1. BaCa₂Sn (Cmcm): r²SCAN magnitude of CQ(Ca) 0.507 MHz, highest NQR transition frequency for Ca 0.105 MHz, electric field gradient (EFG) Vzz at tin nuclei -5.61 ×10²¹ V/m², ηQ(Sn) 0.22
2. Ni₃AsS (Pmc2₁): r²SCAN magnitude of CQ(S) 3.09 MHz, highest NQR transition frequency for S 1.55 MHz
3. Mg3VBr8 (R-3m): r2SCAN+U+rVV10 magnitude of CQ(V) 0.068 MHz, highest NQR transition frequency for V 0.015 MHz
4. KSr₃IrO₆ (R3̄c): r²SCAN magnitude of CQ(Sr) 70.4 MHz, highest NQR transition frequency for Sr 11.7 MHz, electric field gradient (EFG) Vzz at oxygen nuclei 8.94 ×10²¹ V/m², ηQ(O) 0.50, magnitude of CQ(O) 5.54 MHz, highest NQR transition frequency for O 1.59 MHz
5. Au₄InSb (Cm): r²SCAN magnitude of CQ(Sb) 113 MHz, highest NQR transition frequency for Sb 31.6 MHz
6. Cr₂Ni₉Ge (P4/mmm): r²SCAN magnitude of CQ(Ge) 0.331 MHz, highest NQR transition frequency for Ge 0.055 MHz
7. Y(TeO₃)Cl (Pnma): r²SCAN magnitude of CQ(Cl) 8.55 MHz, highest NQR transition frequency for Cl 4.28 MHz
8. Cs3TiOF5 (I4mm): r²SCAN magnitude of CQ(O) 1.86 MHz, highest NQR transition frequency for O 0.559 MHz